Calculated properties

Calculations on the reaction Hf(OiPr)4 → C12H27HfO4* + H* (by C-H scission; Hf(OiPr)4 = tetraisopropoxohafnium) at a full inhibitor layer of butanethiol (bound by BuSH → C4H9S* + ½ H2; 5.7 per nm²), less one molecule per cell, on bare Ru(0001) (1.57 nm² cell) with rev-vdW-DF2//r²SCAN+rVV10 (remark: not checked against measurements) yield a reaction energy to the adsorbed products, relative to the separated reactants of 0.15 eV.
With optB88-vdW//rev-vdW-DF2, we obtain for the reaction MoOBr* → MoO* + Br* on Mo(321) (remark: this method puts whole depositions too far uphill) a ΔE$_r$ (each adsorbed species calculated separately) of -0.37 eV.